Computed values

DFT-r2SCAN gives TiHfON$_2$ in I4mm a G-modulus of 45.5 GPa, an E of 125 GPa, a ν of 0.38, a crystallographic density D$_x$ of 5.73 g/cm^3, an inverse volume compressibility of 169 GPa and a universal anisotropy index (5G_V/G$_R$ + K$_V$/K$_R$ − 6) of 3.3.

DFT-r2SCAN predicts that Al$_4$PtCa in Cmcm has a G-modulus of 52.3 GPa, an E of 130 GPa, a ν of 0.24, a crystallographic density D$_x$ of 5.08 g/cm^3, an inverse volume compressibility of 84.0 GPa and a universal anisotropy index (5G_V/G$_R$ + K$_V$/K$_R$ − 6) of 0.46.